Within r2SCAN meta-GGA, an O atom (bonded to 4 In; to 3 In without the defect; 3.82 Å from the defect) at interstitial H (charge +1; as a hydroxyl; nearest metals Ga at 2.3 Å, Ga at 2.6 Å, In at 2.7 Å, Zn at 3.2 Å and In at 3.2 Å) in amorphous In-Ga-Zn oxide (In:Ga:Zn = 4:1:1) (remark: such values missed their lab check; a learned potential made the glass) is found to have a ¹⁷O NMR quadrupolar coupling parameter C_Q of 2.81 MHz and an asymmetry parameter η of the electric field gradient tensor of 0.55.
Within HSE06 on r²SCAN geometries, an O atom (bonded to 1 Ga and 2 Zn; to 2 Ga and 2 Zn without the defect; 2.97 Å from the defect) at an O vacancy (charge 0; the missing O was bonded to 2 Ga and 1 Zn; nearest metals Zn at 1.5 Å, Ga at 1.6 Å, Ga at 2.5 Å, Zn at 3.0 Å and Ga at 3.3 Å) in amorphous Ga-Zn oxide (Ga:Zn = 1:1) (remark: such values missed their lab check; a learned potential made the glass) is found to have a ¹⁷O NMR quadrupolar coupling parameter C_Q of -3.14 MHz.
An O atom (bonded to 2 In and 1 Ga; 2.40 Å from the defect) at an O vacancy (charge +2; the missing O was bonded to 2 Ga; nearest metals Ga at 1.9 Å, Ga at 2.7 Å, Ga at 2.8 Å, In at 2.8 Å and Ga at 3.1 Å) in a-InGaO (In:Ga = 1:2) was studied in r2SCAN meta-GGA (remark: such values missed their lab check; a learned potential made the glass), where its ¹⁷O NMR quadrupolar coupling parameter C_Q equals 5.16 MHz and its asymmetry parameter η of the electric field gradient tensor equals 0.42.
Within r2SCAN meta-GGA, an O atom (bonded to 2 Ga and 1 Zn; to 2 Ga and 2 Zn without the defect; 3.51 Å from the defect) at interstitial H (charge +1; as a hydroxyl; nearest metals Zn at 2.4 Å, Zn at 2.4 Å, Zn at 2.4 Å, Zn at 2.6 Å and In at 2.7 Å) in amorphous oxide with a metal composition of In:Ga:Zn = 1:1:4 (remark: such values missed their lab check; a learned potential made the glass; includes a lasting rearrangement of the glass) is found to have a ¹⁷O NMR quadrupolar coupling parameter C_Q of 4.36 MHz and an asymmetry parameter η of the electric field gradient tensor of 0.89.
Within r2SCAN meta-GGA, an O atom (bonded to 2 In and 2 Zn; 3.20 Å from the defect) at an O vacancy holding one H (charge -1; as H on metal; the missing O was bonded to 2 In and 2 Zn; nearest metals Zn at 1.7 Å, Zn at 2.0 Å, In at 2.1 Å, In at 2.1 Å and In at 3.1 Å) in amorphous oxide with a metal composition of In:Ga:Zn = 1:1:2 (remark: such values missed their lab check; a learned potential made the glass; it may ionize in a larger cell; metals trap two of the electrons, and in HSE06 such forms are almost never as stable as charge +1; the sign means little, as η is near 1) is found to have a ¹⁷O NMR quadrupolar coupling parameter C_Q of 1.95 MHz and an asymmetry parameter η of the electric field gradient tensor of 0.95.
Within LAK on r²SCAN geometries, an O atom (bonded to 3 Ga; 2.80 Å from the defect) at an O vacancy holding two H (charge +2; as one H on metal and a hydroxyl; the missing O was bonded to 2 Ga and 1 Zn; nearest metals Ga at 1.7 Å, Zn at 2.0 Å, Ga at 2.9 Å, Zn at 3.0 Å and Ga at 3.3 Å) in a-GaZnO (Ga:Zn = 1:5) (remark: such values missed their lab check; a learned potential made the glass) is found to have a ¹⁷O NMR quadrupolar coupling parameter C_Q of 4.82 MHz.
An O atom (bonded to 2 Ga and 1 Zn; 2.73 Å from the defect) at interstitial H (charge -1; as a hydroxyl; nearest metals Zn at 2.5 Å, Zn at 2.5 Å, In at 2.7 Å, Ga at 2.7 Å and Zn at 3.2 Å) in amorphous oxide with a metal composition of In:Ga:Zn = 2:1:3 was studied in LAK on r²SCAN geometries (remark: such values missed their lab check; a learned potential made the glass; it may ionize in a larger cell; metals trap two of the electrons, and in HSE06 such forms are almost never as stable as charge +1), where its ¹⁷O NMR quadrupolar coupling parameter C_Q equals 5.34 MHz.
An O atom (bonded to 3 In and 1 Ga at 1.85 to 2.42 Å) in amorphous In-Ga oxide (In:Ga = 1:1) (defect-free, quenched sample 5) was studied in r²SCAN with semicore states (remark: such values missed their lab check; a learned potential made the glass), where its ¹⁷O NMR quadrupolar coupling parameter C_Q equals -2.18 MHz.
Within r²SCAN with semicore states, an O atom (bonded to 3 In and 1 Zn at 1.91 to 2.64 Å) in amorphous In-Zn oxide (In:Zn = 2:1) (defect-free, quenched sample 6) (remark: such values missed their lab check; a learned potential made the glass) is found to have a ¹⁷O NMR quadrupolar coupling parameter C_Q of 3.63 MHz.
An O atom (bonded to 1 Ga and 2 Zn; 2.94 Å from the defect) at an O vacancy holding one H (charge +1; as H on metal; the missing O was bonded to 1 Ga and 3 Zn; nearest metals Ga at 1.7 Å, Zn at 2.2 Å, Zn at 2.3 Å, Zn at 2.6 Å and Zn at 3.4 Å) in a-GaZnO (Ga:Zn = 1:2) was studied in r2SCAN meta-GGA (remark: such values missed their lab check; a learned potential made the glass), where its ¹⁷O NMR quadrupolar coupling parameter C_Q equals 4.60 MHz and its asymmetry parameter η of the electric field gradient tensor equals 0.19.
Within LAK on r²SCAN geometries, an O atom (neighbours Zn at 1.94 Å (which has 4 O), Zn at 1.95 Å (4 O), In at 2.15 Å (4 O), In at 2.46 Å (6 O); 2.62 Å from the defect) at an O vacancy holding one H (charge -1; as H on metal; the missing O was bonded to 1 In, 1 Ga and 1 Zn; nearest metals Zn at 1.9 Å, Ga at 1.9 Å, In at 2.2 Å, Ga at 3.2 Å and In at 3.7 Å) in amorphous oxide with a metal composition of In:Ga:Zn = 3:2:1 (remark: such values missed their lab check; a learned potential made the glass; metals trap two of the electrons, and in HSE06 such forms are almost never as stable as charge +1) is found to have a ¹⁷O NMR quadrupolar coupling parameter C_Q of 2.94 MHz and an asymmetry parameter η of the electric field gradient tensor of 0.24.
An O atom (bonded to 4 Zn; 3.13 Å from the defect) at an O vacancy (charge 0; the missing O was bonded to 1 In and 3 Zn; nearest metals Zn at 1.3 Å, Zn at 1.5 Å, Zn at 2.1 Å, In at 2.6 Å and In at 3.4 Å) in amorphous In-Zn oxide (In:Zn = 1:5) was studied in HSE06 on r²SCAN geometries (remark: such values missed their lab check; a learned potential made the glass; includes a lasting rearrangement of the glass), where its ¹⁷O NMR quadrupolar coupling parameter C_Q equals -3.63 MHz.